Calculated properties

According to GGA-PBEsol, InAlP2 (space group P3m1) has an elastic stiffness coefficient c13 of 40.67 GPa, an elastic stiffness coefficient c33 of 153.0 GPa, an elastic stiffness coefficient c44 of 30.14 GPa, a Poisson's ratio (Voigt–Reuss–Hill average) of 0.289, an empirically estimated Vickers hardness of 5.589 GPa and a longitudinal sound speed in the polycrystalline material of 5.803 km/s.
At the GGA-PBEsol level, WAs (space group I41md) shows an elastic stiffness coefficient c13 of 171.5 GPa, an elastic stiffness coefficient c33 of 270.1 GPa, an elastic stiffness coefficient c44 of 80.48 GPa, a Poisson's ratio (Voigt–Reuss–Hill average) of 0.326, a longitudinal sound speed in the polycrystalline material of 5.026 km/s and a polycrystalline shear wave velocity of 2.552 km/s.